Simulation summary

Formula & System & Method & Sphere-integrated magnetic moment on the Ti after 9.78 fs [μB] & Sphere-integrated magnetic moment on the Ti after 21.21 fs [μB] & Sphere-integrated magnetic moment on the Ti after 34.05 fs [μB] & Sphere-integrated magnetic moment on the Ti after 45.49 fs [μB] & Sphere-integrated magnetic moment on the Ti after 60.27 fs [μB] & Sphere-integrated magnetic moment on the Ti after 73.88 fs [μB] \\
\hline
bare TiN(111), ending in Ti & recoil ejection of Ti from the surface, one trajectory with 7.34 eV imparted along the outward normal to the topmost atom, Ti, held to the surface by 3 Ti-N bonds, 0.93 nm² surface cell at 0 K & r2SCAN molecular dynamics & 1.04 & 1.74 & 1.82 & 1.94 & 2.13 & 2.25 \\